Computed values

- Bi₃SbTe₆ [R3̄m, rhombohedral]: r²SCAN's bands fitted to HSE06's (with spin-orbit coupling) HSE06+SOC band gap of the bands used 0.12 eV
- Au₄SiO₄ [P4₂/n, tetragonal]: r²SCAN's bands fitted to HSE06's (with spin-orbit coupling) HSE06+SOC band gap of the bands used 1.67 eV